Calculated properties

When the transition state for diffusion of F into the Co/Si-terminated CoSi2(110) surface (the most weakly bound atom of an adsorbed layer of 4.9 F atoms/nm² (4 per cell), with the others left on the surface, between its most stable site on the surface and that up to 2.15 Å deep) is calculated with rev-vdW-DF2, the height of F above the clean surface's top atoms is -2.54 Å, the distance from F to the nearest Si is 1.83 Å, the distance from F to the nearest Co is 2.09 Å, the distance from F to the nearest other F of the layer is 4.41 Å and the Bader charge of F is -0.97 e. When gaseous GeCl3(OH) (name: trichloro(hydroxy)germane) is calculated with binary-encounter-Bethe (BEB) theory on G0W0 levels//ωB97X-D3(BJ) (remark: not checked against measurements), the electron-impact ionization rate coefficient (Maxwellian electrons, kT = 2 eV) is 1.8e-16 m³/s, the electron-impact ionization rate coefficient (Maxwellian electrons, kT = 3 eV) is 2e-15 m³/s, the electron-impact ionization rate coefficient (Maxwellian electrons, kT = 5 eV) is 1.6e-14 m³/s and the electron-impact ionization rate coefficient (Maxwellian electrons, kT = 10 eV) is 9.3e-14 m³/s. When a Ti substitutional on Ga in GaSb (gallium antimonide) (M_tot = 1 μ_B at q = 0, M_tot = 2 μ_B at q = -1) is calculated with HISS + one-dimensional multiphonon theory with HSE06 coupling (remark: from an extrapolated curve; other routes probably dominate; such values missed their lab check badly, and real capture can be far faster), the direct multiphonon capture cross-section at 300 K (hole capture at charge -1) is 8.6e-24 cm². When randomly placed W atoms on Al sites in CuAl2 in I4/mcm (6.2 per 100 lattice sites, or 9% of the Al sites) is calculated with GGA-PBEsol, the density of states at the Fermi level is 0.37 states/(eV atom). When adsorbed CH2N(CH2)CH2CH2N on Al-terminated Ni2Al3(10-11) is calculated with rev-vdW-DF2, the net Bader charge on the adsorbate is -3.25 e, the work function change on adsorption (one adsorbate per 1.21 nm²) is -0.55 eV and the highest harmonic wavenumber of the adsorbate is 2983 cm-1. We ran harmonic transition-state theory on optB88-vdW//rev-vdW-DF2 on the reaction SiClN(C(CH3)(NCH3))(CH3)* → Me-amd* + SiCl* on Sc/Si-terminated ScSi(010) (axes c < a < b) (Me-amd: N,N'-dimethylacetamidinate) (remark: the same calculation in rev-vdW-DF2 missed its lab check on barriers; a bond is so stretched that an adsorbate may be little more than its pieces; the barrier may be far too high, as the path may not begin at the reactant's lowest pose) and found that its log10 of the backward rate constant in s⁻¹ (300 °C, per site at unit coverages) is -2.8. We ran PBE0-D3(BJ)//ωB97X-D3(BJ) on the gas-phase ligand exchange W(CH3)3Br2 + Al(CH3)3 → W(CH3)4Br + Al(CH3)2Br (remark: not checked against measurements; strong spin-orbit coupling is left out) and found that its transition-state enthalpy at 298 K (relative to the separated reactants, doublet path, step 1 of 2) is -12.4 kJ/mol. We ran r²SCAN with HSE06 band edges + a polaron self-interaction correction on a Cd substitutional on Hf in ordered Hf0.5Zr0.5O2 in P-1 (alloy with an ordered atomic arrangement) (remark: a charge may not be stable) and found that its zero phonon line (electron capture at charge -1) is 4.15 eV, its relaxation energy (electron capture at charge -1) is 1.08 eV, its mean phonon energy (electron capture at charge -1) is 52 meV, its lower bound on the Huang Rhys factor (electron capture at charge -1) is 20.9, its classical barrier to nonradiative capture (electron capture at charge -1) is 2.19 eV and its emission width at 300 K (electron capture at charge -1) is 0.64 eV. We ran r²SCAN on LiF in Fm-3m (in shear on (110) along [1-10], other stresses relaxed) and found that its lowest phonon frequency (over a small supercell's wavevectors without the translations, negative if imaginary, at 7% shear strain) is 5.97 THz and its lowest phonon frequency (over a small supercell's wavevectors without the translations, negative if imaginary, at 10.5% shear strain) is 2.35 THz. We ran GGA-PBEsol on CdS (cadmium sulfide) in P6_3mc (WZ, [2-1-10] tension, other σ_ij = 0) and found that its true tensile stress (at 1% tensile strain) is 0.49 GPa, its true tensile stress (at 2.5% tensile strain) is 1.23 GPa, its true tensile stress (at 5% tensile strain) is 2.37 GPa, its true tensile stress (at 7.5% tensile strain) is 3.45 GPa, its true tensile stress (at 10% tensile strain) is 4.40 GPa and its true tensile stress (at 12.5% tensile strain) is 5.23 GPa. We ran optB88-vdW//rev-vdW-DF2 on the reaction cyclo[CH2CH2CH2CHCH]* → cyclo[CH2CH2CHCHCH]* + H* on Al/Ru-terminated RuAl(110) (remark: the same calculation in rev-vdW-DF2 missed its lab check) and found that its activation barrier from the adsorbed reactant is 0.38 eV and its energy of the transition state relative to the gas-phase reactant is -0.95 eV. We ran r²SCAN+rVV10 on the etch step (*O)2SiF2 + Cl(g) → (*O)SiClF2 + *O• (Cl• breaking the Si-O back bond, from the Si side) on α-quartz SiO2(0001) with 9.7 F per nm² (1.44 nm² cell) and found that its length of the new Si-Cl bond in the product is 2.00 Å. We ran rev-vdW-DF2 on Ir(cyclo[CCH2CH2CHCHCH2CH2CH])(MeCp) adsorbed on Ir(111) precovered with 3.7 N per nm² (cell cross-section 1.61 nm^2) (remark: this method missed its lab check on clean surfaces; an adsorbate's ring lies on the surface, and has nearly left its metal) and found that its formation energy (against Ir(s), CH4(g) and H2(g)) is 12.06 eV and its change in adsorption energy from the clean surface (positive if weaker) is 0.71 eV. We ran GGA-PBEsol on Pca2₁ ZrO2:N (3.12% anion-site substitution, 1.56% of O sites vacant for charge compensation) ((001) film at 0% biaxial strain, Zr32O61N2 cell, lowest unconstrained path found for polarization reversal in 32 formula units) (remark: not checked against measurements; its saddle is one of uniform reversal) and found that its switching barrier is 32.9 meV per formula unit. When a Cr substitutional on In in ordered In0.25Al0.75As in P-43m (alloy with ordered site occupancies, growth conditions best suited to forming the defect, μ_Cr − μ_Cr(elemental) = -0.02 eV, μ_In − μ_In(elemental) = -0.01 eV) is calculated with r²SCAN with HSE06 band edges (remark: not checked against measurements), the formation energy with Fermi level at valence band top (charge +1) is 0.92 eV, the formation energy with Fermi level at valence band top (charge 0) is 1.40 eV, the formation energy with Fermi level at valence band top (charge -1) is 2.61 eV, the formation energy with Fermi level at valence band top (charge -2) is 4.51 eV and the formation energy with Fermi level in mid gap is 1.40 eV. When a C atom (bonded to 3 H and C) of intact adsorbed EtOH on bare zinc-blende ZnS(110) (surface coverage 0.82 nm⁻²) is calculated with r²SCAN ΔSCF on r²SCAN+rVV10 geometries (remark: not checked against measurements), the core-level C 1s binding-energy shift (relative to C bonded to 3 H and C in gaseous EtOH) is -0.09 eV, the initial-state part of the C 1s shift (relative to C bonded to 3 H and C in gaseous EtOH) is 1.08 eV and the final-state (screening) part of the C 1s shift (relative to C bonded to 3 H and C in gaseous EtOH) is -1.17 eV. When Ca on Ta's site in Ta3N5 in Cmcm (on the 4c site with 6 N neighbours at a mean 2.08 Å, with chemical potentials relative to the elements of -2.25 eV for Ca and -1.68 eV for Ta) is calculated with r²SCAN with HSE06 band edges (remark: a lower state may be missing; not converged with the cell's size; not checked against measurements), the formation energy with Fermi level at valence band top (charge +1) is 3.78 eV and the formation energy with Fermi level at valence band top (charge 0) is 4.70 eV. When an O atom (bonded to 2 In and 2 Zn at 1.94 to 2.12 Å) in amorphous 3:1:1 indium-gallium-zinc oxide (defect-free, melt-quenched sample 8) is calculated with LAK on r²SCAN geometries (remark: such values missed their lab check; a learned potential made the glass), the quadrupole coupling C_Q of ¹⁷O is -1.78 MHz. We ran harmonic transition-state theory on RPBE//rev-vdW-DF2 on the reaction Ni(CH2CHCH2)(Cp)* → Ni(CH2CHCH2)* + (Cp)* on Ni/Si-terminated NiSi(111) precovered with 5.2 Cl per nm² (cell cross-section 1.16 nm^2) (remark: the saddle has no imaginary mode on a rigid slab; the layer rearranges into a higher form than its reference, and a lower one may exist; the search may have missed a lower arrangement of the layer; DFT didn't follow the whole path; may be too fast, as any rise to the separated fragments isn't counted; the reactant is unbound in this method, so this means little) and found that its log10 of the forward rate constant in s⁻¹ (200 °C) is -8.6, its log10 of the forward rate constant in s⁻¹ (300 °C) is -5.2 and its log10 of the forward rate constant in s⁻¹ (400 °C) is -2.9. We ran optB88-vdW//rev-vdW-DF2 on the reaction Ru(acac)2(CO)2* → Ru(CH3C(O)CHC(CH2)O)(acac)(CO)2* + H* on Ru(0001) precovered with 3.8 NH per nm² (1.59 nm² cell, acac: acetylacetonate) (remark: the same calculation in rev-vdW-DF2 missed its lab check on clean surfaces' barriers; any barrier to entering the layer is left out) and found that its energy of the transition state relative to the gas-phase reactant is -2.04 eV. When an Al substitutional on Si next to a Cl substitutional on C in 4H-silicon carbide in P6_3mc (4H polytype, charge +1, spin 1/2, on the hexagonal site of C and the hexagonal site of Si, about Cs symmetry, nucleus: Cl with 3 Si at 2.24 to 2.48 Å and 1 Al at 2.30 Å, part of the defect, 2.48 Å from the atom with the most spin) is calculated with HSE06, the quadrupole coupling eQVzz/h of ³⁵Cl is 12.5 MHz, the field-gradient asymmetry η is 0.86, the net spin on the atom (in its Voronoi cell) is 0.021 electrons, the net s spin on the atom (in its PAW sphere) is 0.007 electrons, the net p spin on the atom (in its PAW sphere) is 0.005 electrons and the net d spin on the atom (in its PAW sphere) is 0.003 electrons. When interstitial H in amorphous In-W oxide (In:W = 5:1) (mean over sites) is calculated with HSE06 (relaxed in HSE06) + transition-state theory with r²SCAN prefactors (remark: a learned potential made the glass; not checked against measurements; in r2SCAN it would probably ionise first at some sites), the log10 of the lowest-barrier hop's rate per second (charge -1, from H on metal to a hydroxyl, at 100 °C) is 0.6, the log10 of the lowest-barrier hop's rate per second (charge -1, from H on metal to a hydroxyl, at 250 °C) is 4.1 and the log10 of the lowest-barrier hop's rate per second (charge -1, from H on metal to a hydroxyl, at 400 °C) is 6.2. We ran r²SCAN+rVV10 on a surface Al atom (bonded to 5 O, and to S of the adsorbate; level with the adsorbate-free surface's top heavy atom) beside reacted H2S (split into SH (on Al) and H (on O)) on bare alpha-Al2O3 (1-102) (surface coverage 0.82 nm⁻²) (remark: other products may be lower) and found that its shortest bond length Al-O is 1.78 Å, its longest bond length Al-O is 2.22 Å and its bond length Al-S (to the adsorbate) is 2.31 Å. When cleavage fracture on (100) planes in Mo2C (dimolybdenum carbide) in Pbcn (ζ-Fe2N type, a < c < b, cut through an atomic plane with its atoms shared between the two faces, both faces C-terminated) is calculated with r²SCAN, the longitudinal elastic stiffness along the plane's normal is 484 GPa.